Formula	Space group	Method	Result	measured
C15 YFe2	Fd-3m	RPBE	site-resolved spin magnetic moment of Y 0.40 μB; site-resolved spin magnetic moment of Fe 2.22 μB	ordered moment = 1.77 μB (MgCu2 type, for Fe)
hexagonal close-packed Y	-	r2SCAN meta-GGA	site-resolved spin magnetic moment of Y 0.41 μB	-